At the r2SCAN+D4 level, IOCl5 in Cm shows a magnetic moment per atom of 0.00 μB/atom. At the r2SCAN meta-GGA level, CuIrS3 in Pmma shows a volumetric mass density of 6.90 g/cm^3, an energy relative to the most stable decomposition products of 91 meV/atom and a crystal binding energy relative to isolated atoms of 4.35 eV per atom. At the DFT (PBE) level, tetragonal CsCr₂S₂ in No. 139 shows a magnetic moment per atom of 0.00 μB/atom. According to r2SCAN meta-GGA, KLiIn in I-42m has a formation energy of -0.21 eV per atom.